First-principles data

non-crystalline SiO2 with 4.1 surface OH groups per square nanometer, (1-ethyl-1,4-cyclohexadiene)(ethylbenzene)ruthenium adsorbed on a full inhibitor layer of bis(dimethylamino)dimethylsilane (bound by SiMe2(NMe2)2 + H* → SiC4H12N* + C2H7N; 2.1 per nm²), A = 1.45 nm² per cell
functional: transition-state theory on optB88-vdW//r2SCAN+rVV10
remark: not checked against measurements; one patch of a glass that a learned potential made; the slab has a lower form; with estimated vibrations
Arrhenius activation energy Ea,des for desorption of the intact molecule, T = 250 °C: 1.10 eV
base-10 logarithm of the rate constant for desorption of the intact molecule in s⁻¹ at 150 °C: 6.0
base-10 logarithm of the rate constant for desorption of the intact molecule in s⁻¹ at 250 °C: 8.5
base-10 logarithm of the rate constant for desorption of the intact molecule in s⁻¹ at 350 °C: 10.2